r²SCAN run on trigonal In₂AlAs₃ (space group P3m1) finished: calculated smallest direct gap = 0.588 eV